First-principles data

Within r²SCAN+rVV10, NaCrCl3 [P2_1/c, No. 14] is found to have a net magnetic moment of 0.80 μB per atom.
Within r2SCAN, SrCuCrS3 [Cmcm, No. 63] is found to have a largest atomic moment of 2.90 μB, a magnetisation of 0.31 T and a lead of parallel spins over the best other order of 2 meV per magnetic atom.